The reaction O-[C3H9Si]* + InCp → O-In* + [C3H9Si]C5H5 (InCp = (cyclopentadienyl)indium) at a full inhibitor layer of (dimethylamino)trimethylsilane (bound by SiMe3(NMe2) + H* → SiC3H9* + C2H7N; 2.8 per nm²) on amorphous SiO2 with 4.1 OH/nm² (A = 1.45 nm² per cell) was studied in r2SCAN+rVV10 (remark: one patch of a glass that a learned potential made; the slab has a lower form), where its length of the reacting Si–C bond in the transition-state structure equals 2.16 Å, its length of the reacting In–O bond in the transition-state structure equals 2.36 Å, its length of the reacting Si–O bond in the transition-state structure equals 2.14 Å, its d(In–C)_TS, shortest of 5 reacting pairs equals 2.75 Å and its maximum reacting In-C separation at the transition state among 5 equals 3.41 Å.
The reaction O-[C3H9Si]* + Hf(MeCp)2Me(OMe) → O-Hf(MeCp)2(OMe)* + [C3H9Si]Me (Hf(MeCp)2Me(OMe) = methoxo(methyl)bis(methylcyclopentadienyl)hafnium) at a full inhibitor layer of (dimethylamino)trimethylsilane (bound by SiMe3(NMe2) + H* → SiC3H9* + C2H7N; 2.5 per nm²), less one molecule per cell, on amorphous HfO2 with 6.7 OH/nm² (A = 1.19 nm² per cell) was studied in r2SCAN+rVV10 (remark: an unconfirmed saddle; one patch of a glass that a learned potential made), where its length of the reacting Si–C bond in the transition-state structure equals 2.23 Å, its length of the reacting Hf–O bond in the transition-state structure equals 2.23 Å, its length of the reacting Si–O bond in the transition-state structure equals 1.83 Å and its length of the reacting Hf–C bond in the transition-state structure equals 2.51 Å.
Within r2SCAN+rVV10, the reaction O-[C5H13O2Si]* + Ru(EtCp)2 → O-Ru(EtCp)* + [C5H13O2Si]EtCp* (Ru(EtCp)2 = bis(ethylcyclopentadienyl)ruthenium) at a full inhibitor layer of trimethoxy(propyl)silane (bound by Si(nPr)(OMe)3 + H* → SiC5H13O2* + CH4O; 2.3 per nm²), less one molecule per cell, on hydroxylated (-111) surface of monoclinic ZrO2, with 4.5 bridging OH groups per nm² (A = 1.33 nm² per cell) is found to have a length of the reacting Si–C bond in the transition-state structure of 2.06 Å, a length of the reacting Ru–O bond in the transition-state structure of 2.07 Å, a length of the reacting Si–O bond in the transition-state structure of 2.34 Å, a d(Ru–C)_TS, shortest of 5 reacting pairs of 2.26 Å and a maximum reacting Ru-C separation at the transition state among 5 of 3.84 Å.